Simulation summary

Calculations on BaUPt₂ [Pmmn, #59] with r2SCAN yield a magnetic moment of 0.00 μ_B/atom. Calculations on BeZn₂ [I4/mcm, #140] with r2SCAN yield a magnetic moment of 0.00 μ_B/atom.